Relaxed structures from a DFT study of Se on O's site in ZrO2 (P21/c)

They can include metastable forms and reference structures, such as a clean host or a free molecule. Learned potentials proposed many of the starting structures, and made any amorphous part.

A periodic cell (O95SeZr48, charge -1, net moment 1 μB), relaxed in HSE06:
144
Lattice="-4.2917 -10.4497 -5.2508 4.2917 -10.4497 5.2508 -11.1685 5.2249 5.2802" pbc="T T T"
Zr -3.362 -10.22 -3.725
O -4.955 -9.143 -2.764
O -4.499 -11.82 -2.498
O -4.523 -6.637 -2.532
O -2.63 -14.785 -1.826
O -7.771 -9.577 -1.846
O -2.634 -9.595 -1.813
O -2.812 -4.646 -1.766
Zr -6.051 -10.678 -1.54
Zr -6.059 -5.475 -1.518
Zr -3.819 -13.291 -1.088
Zr -8.959 -8.068 -1.092
Zr -3.819 -8.075 -1.096
O -2.09 -17.394 -0.809
O -7.242 -12.173 -0.815
O -2.096 -12.177 -0.799
O -2.049 -7.055 -0.82
O -7.251 -6.985 -0.774
O -12.417 -6.935 -0.781
O -0.169 -19.548 -0.129
O -5.389 -14.417 -0.118
O -0.228 -14.395 -0.131
O -10.532 -9.168 -0.108
O -5.388 -9.204 -0.125
O -0.213 -9.212 -0.109
O -10.552 -3.957 -0.104
O -0.183 -4.045 -0.066
O -5.663 -4.045 0.041
O -4.927 -11.726 0.125
O -10.076 -6.489 0.142
O -4.898 -6.547 0.137
O -3.074 -13.953 0.803
O -8.207 -8.73 0.818
O -3.059 -8.739 0.812
O -13.333 -3.476 0.837
O -3.14 -3.515 0.795
O -8.29 -3.444 0.872
Zr -1.345 -18.062 1.099
Zr -6.485 -12.833 1.108
Zr -1.345 -12.833 1.095
Zr -11.649 -7.614 1.113
Zr -6.498 -7.608 1.115
Zr -1.334 -7.64 1.11
Zr -1.348 -2.457 1.132
Zr -11.601 -2.388 1.136
Zr -6.516 -2.397 1.148
Zr -4.252 -15.454 1.545
Zr 0.913 -15.476 1.541
Zr -4.257 -10.231 1.532
Zr 0.956 -10.229 1.501
Zr 0.915 -5.021 1.522
Zr -4.253 0.198 1.509
Zr -9.395 -10.223 1.551
Zr -9.402 -5.007 1.559
Zr -4.278 -5.033 1.562
O -2.571 -16.604 1.832
O -7.677 -11.333 1.841
O -2.575 -11.344 1.822
O -7.682 -6.096 1.849
O -2.527 -6.126 1.825
O -2.526 -0.922 1.759
O -12.819 -6.101 1.853
O -7.693 -0.858 1.856
O -0.794 -14.387 2.456
O -5.824 -14.322 2.513
O -10.959 -9.09 2.524
O -5.823 -9.101 2.519
O -0.634 -9.114 2.517
O -10.968 -3.882 2.541
O -0.676 -3.898 2.512
O -5.805 1.339 2.505
O -5.822 -3.875 2.584
O -0.294 -11.828 2.72
O -5.359 -17.03 2.768
O -5.358 -11.79 2.764
O -10.493 -11.749 2.775
O -10.505 -6.57 2.776
O -5.366 -6.569 2.765
O -0.194 -6.572 2.754
O -10.513 -1.343 2.779
O -5.355 -1.338 2.759
O -8.628 -14.766 3.443
O -3.519 -14.801 3.445
O -3.5 -9.563 3.437
O 1.721 -9.555 3.409
O -3.485 -4.35 3.439
O -8.645 -9.581 3.462
O -8.662 -4.363 3.496
O -8.633 0.927 3.462
Zr -6.925 -15.895 3.746
Zr -1.784 -10.684 3.718
Zr -6.895 -10.641 3.746
Zr -1.77 -5.46 3.733
Zr -6.93 -0.192 3.73
Se 2.446 -12.608 3.775
Zr -12.066 -10.649 3.758
Zr -12.067 -5.453 3.758
Zr -6.937 -5.448 3.778
Zr -12.129 -0.242 3.755
Zr 0.483 -8.068 4.15
Zr 0.144 -13.486 4.173
Zr -4.681 -13.289 4.17
Zr -9.753 -13.206 4.181
Zr -9.821 -8.057 4.18
Zr -4.687 -8.053 4.174
Zr -9.843 -2.817 4.184
Zr -4.679 -2.83 4.159
Zr -9.878 2.421 4.183
O -8.076 -7.021 4.441
O -8.104 -1.718 4.448
O -8.067 -12.157 4.476
O -2.959 -12.201 4.46
O -2.956 -6.957 4.457
O -1.084 -9.191 5.129
O -6.244 -9.164 5.156
O -6.24 -3.944 5.158
O -10.931 -11.7 5.396
O -5.773 -11.696 5.394
O -0.668 -11.734 5.376
O -10.915 -6.498 5.4
O -5.763 -6.488 5.378
O -0.628 -6.507 5.377
O -10.949 -1.3 5.409
O -5.781 -1.249 5.382
O -10.946 4.01 5.428
O 1.249 -8.754 6.027
O -3.899 -3.48 6.047
O -9.094 -8.689 6.127
O -3.909 -8.714 6.065
O -9.122 -3.377 6.106
O -9.082 1.755 6.083
Zr -7.354 -2.348 6.341
Zr -7.383 -7.57 6.424
Zr -2.189 -7.62 6.358
Zr -5.111 -10.204 6.805
O -8.34 -5.798 6.809
Zr -5.067 -5.004 6.758
O -8.507 -11.317 7.062
O -3.35 -6.084 7.066
O -8.507 -0.838 7.085
O -6.591 -3.778 7.745
O -6.631 -9.105 7.778
O -6.099 -6.48 7.995
Zr -7.599 -5.181 8.911

A periodic cell (O95SeZr48, charge +1, net moment 1 μB), relaxed in HSE06:
144
Lattice="-4.2917 -10.4497 -5.2508 4.2917 -10.4497 5.2508 -11.1685 5.2249 5.2802" pbc="T T T"
Zr -3.363 -10.21 -3.719
O -4.952 -9.135 -2.761
O -4.501 -11.818 -2.497
O -4.543 -6.622 -2.52
O -2.635 -14.787 -1.827
O -7.779 -9.577 -1.846
O -2.635 -9.584 -1.816
O -2.836 -4.589 -1.717
Zr -6.056 -10.668 -1.537
Zr -6.123 -5.527 -1.53
Zr -3.817 -13.287 -1.081
Zr -8.99 -8.079 -1.089
Zr -3.825 -8.073 -1.092
O -2.087 -17.404 -0.811
O -7.243 -12.167 -0.817
O -2.1 -12.174 -0.791
O -7.277 -6.987 -0.779
O -2.063 -7.034 -0.811
O -12.426 -6.922 -0.769
O -0.161 -19.531 -0.118
O -5.386 -14.42 -0.12
O -0.24 -14.387 -0.109
O -10.549 -9.171 -0.096
O -5.389 -9.2 -0.125
O -0.222 -9.185 -0.106
O -5.522 -4.057 -0.054
O -10.542 -3.951 -0.099
O -0.257 -3.957 -0.118
O -4.926 -11.723 0.125
O -10.089 -6.496 0.148
O -4.926 -6.531 0.122
O -3.104 -3.438 0.743
O -3.073 -13.951 0.811
O -8.207 -8.741 0.804
O -3.065 -8.723 0.819
O -13.327 -3.481 0.837
O -8.249 -3.484 0.844
Zr -1.342 -18.065 1.096
Zr -6.489 -12.828 1.105
Zr -1.363 -12.833 1.088
Zr -11.656 -7.612 1.126
Zr -6.498 -7.62 1.119
Zr -1.339 -7.629 1.109
Zr -11.607 -2.386 1.145
Zr -6.545 -2.397 1.162
Zr -1.317 -2.444 1.166
Zr -4.271 -15.456 1.536
Zr 0.9 -15.477 1.547
Zr -4.257 -10.23 1.526
Zr 0.91 -10.204 1.516
Zr -4.245 -5.014 1.538
Zr 0.917 -5.012 1.521
Zr -4.246 0.205 1.524
Zr -9.397 -10.219 1.556
Zr -9.408 -5.017 1.558
O -2.513 -0.9 1.739
O -2.569 -16.589 1.827
O -2.552 -11.325 1.823
O -7.687 -6.116 1.85
O -2.518 -6.097 1.807
O -7.686 -11.344 1.853
O -12.842 -6.114 1.863
O -7.687 -0.88 1.859
O -0.764 -14.365 2.511
O -5.822 -14.318 2.514
O -10.97 -9.093 2.536
O -5.817 -9.095 2.515
O -0.636 -9.108 2.524
O -10.967 -3.888 2.543
O -5.813 -3.875 2.534
O -0.669 -3.883 2.507
O -5.814 1.339 2.516
O -5.349 -6.555 2.749
O -5.364 -17.026 2.77
O -10.502 -11.756 2.776
O -5.353 -11.785 2.762
O -0.278 -11.822 2.753
O -10.515 -6.568 2.783
O -0.201 -6.569 2.754
O -10.517 -1.353 2.782
O -5.358 -1.335 2.757
O -8.627 -14.752 3.435
O -3.521 -14.817 3.447
O -8.633 -9.552 3.446
O -3.502 -9.563 3.437
O -3.472 -4.327 3.403
Se 2.458 -12.667 3.518
O 1.704 -9.605 3.466
O -8.645 -4.342 3.47
O -8.62 0.923 3.452
Zr -6.926 -15.887 3.749
Zr -1.807 -10.664 3.73
Zr -6.898 -10.642 3.738
Zr -1.768 -5.459 3.734
Zr -6.92 -0.201 3.745
Zr -12.072 -10.648 3.76
Zr -12.072 -5.445 3.762
Zr -6.926 -5.445 3.754
Zr -12.125 -0.257 3.765
Zr 0.128 -13.39 4.154
Zr -4.686 -13.287 4.163
Zr -9.745 -13.196 4.184
Zr -9.827 -8.059 4.189
Zr 0.486 -8.064 4.165
Zr -4.679 -8.041 4.162
Zr -9.833 -2.827 4.18
Zr -4.673 -2.827 4.151
Zr -9.837 2.412 4.155
O -2.949 -12.207 4.462
O -8.076 -12.132 4.501
O -8.101 -6.971 4.477
O -2.954 -6.951 4.452
O -8.113 -1.712 4.465
O -6.243 -9.159 5.147
O -1.083 -9.209 5.142
O -6.237 -3.946 5.145
O -0.654 -11.773 5.375
O -10.933 -11.688 5.404
O -5.765 -11.703 5.394
O -10.932 -6.482 5.421
O -5.766 -6.489 5.368
O -0.63 -6.513 5.38
O -10.953 -1.259 5.402
O -5.781 -1.252 5.383
O -11.034 4.024 5.401
O 1.24 -8.732 6.049
O -3.893 -3.49 6.03
O -9.072 -8.737 6.097
O -3.908 -8.72 6.056
O -9.098 -3.431 6.107
O -9.108 1.754 6.068
Zr -7.35 -2.346 6.344
Zr -7.339 -7.625 6.378
Zr -2.193 -7.622 6.365
Zr -5.1 -10.215 6.793
Zr -5.059 -5.004 6.755
O -8.417 -5.898 6.955
O -8.535 -11.324 7.105
O -3.354 -6.09 7.072
O -8.526 -0.849 7.091
O -6.614 -9.131 7.762
O -6.609 -3.801 7.752
O -6.097 -6.49 7.99
Zr -7.576 -5.174 8.937

A periodic cell (O95SeZr48, charge +3, net moment 1 μB), relaxed in HSE06:
144
Lattice="-4.2917 -10.4497 -5.2508 4.2917 -10.4497 5.2508 -11.1685 5.2249 5.2802" pbc="T T T"
Zr -3.406 -10.25 -3.709
O -4.957 -9.126 -2.727
O -4.512 -11.812 -2.487
O -4.482 -6.586 -2.493
O -2.604 -14.752 -1.852
O -7.798 -9.572 -1.831
O -2.62 -9.542 -1.829
O -2.668 -4.369 -1.806
Zr -6.076 -10.679 -1.51
Zr -6.045 -5.451 -1.53
Zr -3.811 -13.286 -1.095
Zr -8.954 -8.057 -1.081
Zr -3.845 -8.088 -1.074
O -2.066 -17.349 -0.759
O -7.275 -12.168 -0.772
O -2.116 -12.145 -0.765
O -7.253 -6.951 -0.788
O -2.155 -6.96 -0.728
O -12.44 -6.916 -0.738
O -0.234 -19.637 -0.129
O -5.379 -14.385 -0.106
O -0.223 -14.391 -0.132
O -10.54 -9.185 -0.135
O -5.403 -9.194 -0.098
O -0.231 -9.18 -0.122
O -10.541 -3.978 -0.096
O -0.235 -3.967 -0.085
O -5.379 -3.941 -0.106
O -10.089 -6.512 0.132
O -4.938 -6.489 0.134
O -4.936 -11.712 0.155
O -3.037 -13.929 0.803
O -8.209 -8.737 0.797
O -13.381 -3.55 0.792
O -8.213 -3.474 0.834
O -3.04 -3.53 0.797
O -3.086 -8.759 0.867
Zr -1.301 -18.055 1.12
Zr -6.501 -12.857 1.117
Zr -1.32 -12.835 1.09
Zr -11.658 -7.614 1.122
Zr -6.517 -7.609 1.088
Zr -1.357 -7.647 1.136
Zr -11.728 -2.454 1.119
Zr -6.436 -2.49 1.067
Zr -1.333 -2.409 1.115
Zr 0.907 -15.458 1.512
Zr -4.27 -10.275 1.539
Zr -9.393 -10.233 1.546
Zr 0.934 -10.222 1.482
Zr -9.425 -5.008 1.538
Zr -4.222 -5.011 1.529
Zr 0.905 -5.019 1.537
Zr -4.186 0.24 1.505
Zr -4.196 -15.396 1.556
O -7.701 -6.101 1.838
O -2.543 -0.917 1.845
O -7.777 -0.843 1.766
O -2.515 -16.553 1.851
O -7.678 -11.347 1.872
O -2.513 -11.315 1.878
O -12.87 -6.156 1.884
O -2.569 -6.172 1.909
O -5.808 -14.326 2.525
O -0.659 -14.333 2.503
O -10.943 -9.106 2.514
O -5.783 -9.085 2.541
O -0.636 -9.143 2.481
O -10.978 -3.879 2.529
O -5.797 -3.896 2.502
O -0.68 -3.915 2.53
O -5.82 1.362 2.461
O -0.138 -11.811 2.718
O -5.394 -6.54 2.736
O -5.46 -1.339 2.727
O -5.315 -16.992 2.762
O -10.507 -11.787 2.753
O -5.35 -11.777 2.799
O -10.513 -6.56 2.76
O -0.224 -6.582 2.773
O -10.582 -1.348 2.84
O -8.639 1.013 3.228
O -8.62 -14.784 3.41
O -8.61 -9.539 3.44
O 1.703 -9.543 3.386
O -3.494 -4.353 3.444
O -8.653 -4.308 3.433
O -3.478 -14.78 3.453
O -3.473 -9.525 3.62
Zr -12.058 -10.654 3.745
Zr -1.602 -10.681 3.678
Zr -6.976 -5.395 3.733
Zr -1.777 -5.437 3.745
Zr -6.935 -15.912 3.753
Zr -6.95 -10.69 3.753
Zr -12.088 -5.45 3.752
Zr -12.177 -0.237 3.85
Zr -6.925 -0.177 3.757
Zr -9.852 -13.293 4.15
Zr 0.502 -13.287 4.148
Zr 0.578 -8.035 4.12
Zr -4.806 -7.902 4.082
Zr -4.691 -13.3 4.173
Zr -9.832 -8.049 4.161
Zr -9.853 -2.839 4.201
Zr -4.686 -2.827 4.16
Zr -9.847 2.407 4.195
O -2.927 -12.24 4.417
O -8.153 -1.636 4.441
O -8.145 -12.184 4.468
O 2.202 -12.178 4.456
O -8.106 -6.932 4.476
O -3.015 -7.027 4.592
O -0.91 -9.101 5.082
O -6.249 -3.942 5.132
O -6.163 -9.119 5.238
O -10.906 -11.715 5.396
O -5.879 -11.738 5.425
O -0.601 -11.715 5.35
O -10.928 -6.49 5.381
O -5.768 -6.494 5.374
O -0.606 -6.431 5.39
O -10.979 -1.286 5.438
O -5.791 -1.261 5.376
O -10.943 3.94 5.413
Se -3.308 -10.066 5.585
O -9.045 -3.501 6.036
O -3.907 -3.531 6.046
O -9.031 1.645 6.005
O -9.066 -8.728 6.068
O 1.306 -8.721 6.064
Zr -7.396 -7.583 6.38
Zr -2.004 -7.506 6.389
Zr -7.343 -2.374 6.364
Zr -5.096 -5.004 6.8
Zr -5.492 -10.322 6.941
O -8.537 -11.34 7.126
O -3.411 -6.239 7.126
O -8.537 -6.094 7.099
O -8.566 -0.927 7.128
O -6.66 -3.877 7.76
O -6.827 -9.085 7.854
O -6.218 -6.569 8.014
Zr -7.775 -5.447 9.009

A periodic cell (O95SeZr48, charge +4), relaxed in HSE06:
144
Lattice="-4.2917 -10.4497 -5.2508 4.2917 -10.4497 5.2508 -11.1685 5.2249 5.2802" pbc="T T T"
Zr -3.4 -10.219 -3.671
O -4.967 -9.099 -2.711
O -4.503 -6.56 -2.5
O -4.63 -11.835 -2.375
O -2.547 -14.738 -1.789
O -7.821 -9.552 -1.773
O -2.637 -9.557 -1.845
O -2.607 -4.312 -1.805
Zr -6.049 -10.494 -1.454
Zr -6.103 -5.474 -1.521
Zr -9.008 -8.041 -1.061
Zr -3.809 -8.027 -1.084
Zr -3.747 -13.255 -1.034
O -7.165 -12.262 -1.004
O -2.087 -17.398 -0.797
O -7.279 -6.954 -0.769
O -2.102 -6.962 -0.811
O -12.34 -6.937 -0.785
O -2.101 -12.117 -0.747
O -0.214 -19.64 -0.116
O -5.367 -14.405 -0.116
O -0.222 -14.391 -0.094
O -10.581 -9.192 -0.08
O -5.371 -9.121 -0.069
O -0.214 -9.098 -0.15
O -10.521 -3.951 -0.113
O -5.413 -3.981 -0.114
O -4.94 -6.503 0.124
Se -0.885 -2.586 0.074
O -4.971 -11.669 0.187
O -10.106 -6.502 0.172
O -3.05 -13.918 0.844
O -8.234 -8.719 0.831
O -3.035 -8.713 0.806
O -13.348 -3.561 0.821
O -8.204 -3.508 0.819
O -3.13 -3.49 0.788
Zr -1.348 -18.055 1.096
Zr -6.459 -12.848 1.116
Zr -1.331 -12.804 1.12
Zr -11.662 -7.619 1.146
Zr -6.522 -7.626 1.13
Zr -1.353 -7.587 1.087
Zr -11.62 -2.441 1.094
Zr -6.497 -2.404 1.108
Zr -4.24 -15.448 1.539
Zr 0.876 -15.441 1.525
Zr 0.889 -10.198 1.493
Zr -4.306 -5.083 1.52
Zr -9.395 -5.012 1.534
Zr -4.268 0.252 1.532
Zr -9.401 -10.228 1.555
Zr -4.236 -10.213 1.568
Zr 1.001 -5.066 1.662
O -2.532 -16.557 1.827
O -7.676 -11.348 1.787
O -7.669 -0.912 1.835
O -2.562 -0.781 1.819
O -2.523 -11.322 1.859
O -12.922 -6.197 1.884
O -7.689 -6.113 1.864
O -2.555 -6.129 1.873
Zr -2.17 -2.653 2.379
O -5.819 -14.317 2.504
O -0.669 -14.324 2.53
O -10.998 -9.107 2.529
O -5.826 -9.103 2.538
O -0.657 -9.102 2.499
O -10.969 -3.919 2.506
O -5.827 1.352 2.53
O -0.632 -3.995 2.573
O -5.789 -3.909 2.56
O -0.18 -11.794 2.748
O -10.511 -1.388 2.735
O -5.359 -17.003 2.765
O -10.491 -11.801 2.771
O -5.359 -11.79 2.774
O -10.546 -6.582 2.758
O -5.35 -6.56 2.755
O -0.186 -6.601 2.764
O -5.336 -1.368 2.751
O -3.348 -4.162 3.307
O -8.633 -14.784 3.413
O -3.506 -14.798 3.433
O -8.664 -9.583 3.445
O 1.666 -9.58 3.423
O -8.568 0.882 3.371
O -3.485 -9.549 3.455
O -8.646 -4.331 3.457
Zr -12.131 -0.284 3.606
Zr -6.884 -15.849 3.726
Zr -6.923 -10.673 3.732
Zr -1.769 -10.651 3.735
Zr -6.939 -5.472 3.749
Zr -12.063 -5.421 3.748
Zr -6.888 -0.224 3.721
Zr -12.014 -10.675 3.801
Zr -1.723 -5.54 3.781
Zr -9.621 2.434 3.981
Zr 0.355 -13.305 4.128
Zr -9.785 -2.839 4.141
Zr -9.796 -13.28 4.189
Zr -4.655 -13.264 4.162
Zr -9.835 -8.06 4.175
Zr -4.698 -8.066 4.178
Zr 0.487 -8.073 4.174
Zr -4.796 -2.833 4.214
O 2.28 -12.229 4.283
O -8.104 -12.189 4.475
O -2.939 -12.18 4.467
O -8.118 -6.977 4.462
O -3.006 -6.908 4.498
O -8.109 -1.693 4.489
O -1.097 -9.172 5.141
O -6.26 -9.194 5.16
O -6.279 -3.962 5.168
O -10.889 3.961 5.251
O -10.926 -11.712 5.408
O -5.783 -11.73 5.377
O -0.613 -11.73 5.366
O -5.792 -6.493 5.361
O -0.633 -6.51 5.383
O -10.942 -6.448 5.388
O -5.76 -1.289 5.374
O -11.055 -0.925 5.38
O -9.337 1.72 5.924
O -3.893 -3.52 5.986
O -9.075 -8.725 6.093
O -3.93 -8.729 6.066
O 1.227 -8.701 6.065
O -9.105 -3.418 6.093
Zr -7.366 -7.619 6.355
Zr -2.208 -7.627 6.374
Zr -7.352 -2.38 6.369
Zr -5.097 -10.265 6.757
Zr -5.07 -5.02 6.768
O -8.518 -6.03 7.025
O -8.582 -11.393 7.09
O -3.401 -6.135 7.109
O -8.505 -0.883 7.152
O -6.658 -9.139 7.818
O -6.658 -3.865 7.765
O -6.205 -6.559 7.946
Zr -7.738 -5.278 8.852

A periodic cell (O95SeZr48, charge +5, net moment 1 μB), relaxed in HSE06:
144
Lattice="-4.2917 -10.4497 -5.2508 4.2917 -10.4497 5.2508 -11.1685 5.2249 5.2802" pbc="T T T"
Zr -3.378 -10.206 -3.664
O -4.964 -9.107 -2.711
O -4.507 -6.562 -2.499
O -4.657 -11.859 -2.371
O -2.633 -9.552 -1.855
O -2.554 -14.727 -1.816
O -7.812 -9.558 -1.788
O -2.6 -4.292 -1.785
Zr -6.043 -10.483 -1.45
Zr -6.112 -5.487 -1.519
Zr -9.003 -8.046 -1.065
Zr -3.819 -8.026 -1.079
Zr -3.737 -13.258 -1.041
O -7.19 -12.249 -0.985
O -2.091 -17.392 -0.796
O -7.28 -6.961 -0.765
O -2.118 -6.965 -0.805
O -2.108 -12.106 -0.738
O -12.332 -6.9 -0.744
O -0.199 -19.65 -0.116
O -5.371 -14.397 -0.149
O -0.226 -14.394 -0.092
O -10.59 -9.182 -0.079
O -5.376 -9.12 -0.064
O -0.219 -9.103 -0.149
O -5.402 -3.991 -0.099
O -10.513 -3.945 -0.115
Se -0.997 -2.549 0.045
O -4.943 -6.506 0.128
O -4.98 -11.665 0.187
O -10.087 -6.5 0.179
O -3.05 -13.928 0.834
O -8.233 -8.728 0.825
O -3.038 -8.723 0.802
O -13.336 -3.569 0.818
O -8.198 -3.509 0.816
O -3.086 -3.456 0.796
Zr -1.349 -18.057 1.094
Zr -6.462 -12.843 1.119
Zr -1.338 -12.803 1.119
Zr -6.526 -7.629 1.137
Zr -1.361 -7.597 1.086
Zr -11.607 -2.442 1.09
Zr -6.498 -2.404 1.115
Zr -11.62 -7.598 1.162
Zr -4.237 -15.452 1.533
Zr 0.869 -15.444 1.523
Zr 0.879 -10.198 1.489
Zr -4.306 -5.092 1.528
Zr -9.382 -5.003 1.537
Zr -4.264 0.245 1.524
Zr -9.4 -10.228 1.562
Zr -4.241 -10.216 1.573
Zr 0.981 -5.077 1.646
O -2.539 -16.573 1.832
O -7.682 -11.353 1.798
O -7.671 -0.914 1.833
O -2.554 -0.82 1.806
O -2.533 -11.327 1.863
O -12.94 -6.225 1.894
O -7.691 -6.119 1.873
O -2.563 -6.133 1.876
O -5.814 -14.321 2.492
O -0.679 -14.336 2.531
O -10.998 -9.099 2.532
O -0.66 -9.107 2.499
O -0.656 -3.994 2.522
O -10.968 -3.918 2.507
Zr -2.198 -2.664 2.473
O -5.817 1.345 2.528
O -5.831 -9.101 2.551
O -5.793 -3.91 2.563
O -0.191 -11.801 2.744
O -10.51 -1.383 2.728
O -5.361 -17.006 2.766
O -10.497 -11.792 2.775
O -5.362 -11.791 2.775
O -10.544 -6.577 2.758
O -5.345 -6.555 2.756
O -0.193 -6.604 2.762
O -5.335 -1.372 2.751
O -3.37 -4.173 3.324
O -8.535 0.903 3.343
O -8.625 -14.773 3.407
O -3.504 -14.801 3.429
O -8.662 -9.579 3.447
O 1.667 -9.568 3.412
O -3.488 -9.548 3.458
O -8.643 -4.326 3.457
Zr -12.143 -0.309 3.598
Zr -6.869 -15.835 3.723
Zr -6.921 -10.669 3.737
Zr -1.776 -10.648 3.734
Zr -6.877 -0.225 3.719
Zr -12.021 -10.671 3.797
Zr -1.725 -5.553 3.781
Zr -6.941 -5.473 3.753
Zr -12.06 -5.421 3.753
Zr -9.554 2.453 3.951
Zr 0.308 -13.316 4.121
Zr -9.787 -2.837 4.143
Zr -9.785 -13.268 4.189
Zr -4.646 -13.261 4.157
Zr -9.833 -8.064 4.184
Zr -4.702 -8.067 4.188
Zr 0.483 -8.073 4.174
Zr -4.824 -2.837 4.228
O 2.228 -12.194 4.281
O -8.102 -12.182 4.483
O -2.929 -12.189 4.466
O -8.124 -6.974 4.476
O -3.009 -6.907 4.507
O -8.114 -1.683 4.486
O -1.094 -9.175 5.144
O -6.267 -9.194 5.186
O -6.29 -3.964 5.174
O -10.979 3.92 5.232
O -10.928 -11.713 5.409
O -5.774 -11.729 5.375
O -0.61 -11.735 5.365
O -10.945 -6.45 5.387
O -5.795 -6.495 5.367
O -0.634 -6.512 5.384
O -5.766 -1.285 5.376
O -11.065 -0.953 5.371
O -9.457 1.708 5.851
O -3.891 -3.527 5.982
O -9.076 -8.732 6.098
O -3.931 -8.734 6.064
O 1.24 -8.721 6.053
O -9.106 -3.421 6.09
Zr -7.371 -7.617 6.362
Zr -2.206 -7.634 6.377
Zr -7.363 -2.366 6.365
Zr -5.097 -10.27 6.762
Zr -5.06 -5.019 6.768
O -8.53 -6.041 7.038
O -8.593 -11.404 7.092
O -3.416 -6.162 7.133
O -8.507 -0.87 7.143
O -6.651 -3.848 7.759
O -6.675 -9.12 7.882
O -6.206 -6.539 7.956
Zr -7.727 -5.229 8.82

A periodic cell (O95SeZr48, charge +6), relaxed in HSE06:
144
Lattice="-4.2917 -10.4497 -5.2508 4.2917 -10.4497 5.2508 -11.1685 5.2249 5.2802" pbc="T T T"
Zr -3.384 -10.204 -3.707
O -4.964 -9.135 -2.768
O -4.479 -11.811 -2.524
O -4.505 -6.617 -2.536
O -7.762 -9.558 -1.853
O -2.621 -9.522 -1.855
O -2.595 -14.771 -1.84
Zr -6.058 -10.67 -1.536
Zr -6.146 -5.522 -1.512
Zr -3.801 -13.286 -1.079
Zr -9.001 -8.078 -1.08
Zr -3.823 -8.055 -1.072
O -2.12 -17.443 -0.828
O -2.066 -12.177 -0.764
O -7.237 -12.141 -0.781
O -7.294 -6.978 -0.772
O -12.491 -6.878 -0.757
O -2.166 -6.755 -0.76
O -0.163 -19.62 -0.135
O -5.346 -14.413 -0.093
O -0.086 -14.42 -0.093
O -10.569 -9.162 -0.083
O -5.365 -9.198 -0.137
O -0.268 -9.123 -0.123
O -0.266 -3.974 -0.107
O -10.577 -3.919 -0.095
O -5.559 -4.045 0.003
O -0.129 -1.307 -0.026
O -4.886 -11.73 0.114
O -10.118 -6.488 0.129
O -4.942 -6.516 0.105
O -4.994 -1.318 0.236
O -3.063 -3.511 0.657
O -3.001 -13.999 0.798
O -8.208 -8.767 0.79
O -3.03 -8.717 0.772
O -13.359 -3.454 0.841
O -8.277 -3.493 0.839
Zr -1.439 -18.147 1.087
Zr -6.46 -12.823 1.109
Zr -1.403 -12.848 1.084
Zr -11.681 -7.611 1.106
Zr -6.515 -7.638 1.106
Zr -1.378 -7.536 1.095
Zr -11.629 -2.386 1.127
Zr -1.312 -2.488 1.229
Zr -6.618 -2.409 1.24
Zr 0.758 -15.77 1.455
Zr -4.273 -15.475 1.547
Zr -9.393 -10.234 1.549
Zr -4.237 -10.233 1.494
Zr 0.765 -10.067 1.494
Zr -9.423 -5.021 1.54
Zr 0.931 -5.016 1.534
Zr -4.286 -5.056 1.592
Zr -4.279 0.201 1.589
O -2.54 -16.605 1.837
O -2.488 -11.338 1.84
O -2.556 -0.971 1.757
Se 1.43 -12.987 1.918
O -7.693 -11.37 1.895
O -7.718 -6.152 1.876
O -12.881 -6.113 1.874
O -2.561 -6.1 1.871
O -7.715 -0.878 1.897
O -5.807 -14.326 2.528
O -10.966 -9.1 2.525
O -5.784 -9.109 2.484
O -0.673 -9.046 2.521
O -10.971 -3.884 2.537
O -0.642 -3.887 2.546
O -5.832 1.341 2.546
O -0.554 -14.446 2.638
O -5.824 -3.882 2.566
O -5.328 -11.783 2.75
O -5.351 -6.555 2.724
O -0.211 -6.538 2.741
O -5.354 -17.016 2.764
O -10.507 -11.791 2.773
O -10.536 -6.569 2.762
O -10.529 -1.347 2.774
O -5.393 -1.332 2.808
O -0.209 -11.753 2.898
O -3.484 -14.786 3.431
O -8.616 -14.732 3.416
O 1.94 -13.655 3.405
O 1.686 -9.668 3.412
O -3.473 -9.559 3.394
O -8.601 -9.493 3.442
O -8.638 -4.337 3.437
O -3.452 -4.279 3.388
O -8.658 0.906 3.469
Zr -6.912 -15.885 3.748
Zr -12.095 -10.678 3.717
Zr -6.887 -10.659 3.71
Zr -12.093 -5.415 3.736
Zr -6.929 -5.42 3.727
Zr -1.839 -10.651 3.786
Zr -1.763 -5.435 3.757
Zr -11.938 -0.243 3.791
Zr -6.933 -0.194 3.793
Zr -9.82 -8.033 4.053
Zr -4.593 -8.036 4.087
Zr -4.69 -13.282 4.161
Zr -9.746 -13.239 4.166
Zr 0.438 -8.043 4.167
Zr -9.809 -2.854 4.168
Zr -4.664 -2.809 4.171
Zr -9.839 2.405 4.166
Zr 0.054 -13.3 4.408
O -2.944 -12.203 4.499
O -2.919 -6.951 4.459
O -8.125 -1.727 4.493
O -8.152 -12.057 4.565
O -8.083 -6.922 4.58
O -6.181 -9.138 5.102
O -1.103 -9.215 5.161
O -6.232 -3.941 5.173
O -5.644 -6.445 5.311
O -11.015 -11.788 5.358
O -5.791 -11.69 5.388
O -0.612 -6.526 5.383
O -10.904 -6.435 5.426
O -10.918 -1.272 5.381
O -5.79 -1.251 5.408
O 1.22 -8.793 6.011
O -3.867 -3.486 6.033
O -8.861 -8.801 6.136
O -3.921 -8.708 6.05
O -9.047 -3.569 6.08
O -9.13 1.768 6.064
Zr -6.98 -7.628 6.244
Zr -7.329 -2.372 6.347
Zr -2.193 -7.624 6.382
Zr -5.064 -10.223 6.788
Zr -5.013 -4.954 6.767
O -3.373 -6.11 7.1
O -8.539 -0.886 7.095
O -8.622 -11.239 7.233
O -8.695 -6.402 7.178
O -6.622 -9.089 7.758
O -6.672 -3.874 7.776
O -6.231 -6.502 7.925
Zr -7.647 -5.213 8.947
